First-principles data

Sc$_2$IrRhPt$_2$Zn$_2$ (space group P$\bar{4}$m2) by DFT (PBEsol) => volume 15 Å³/atom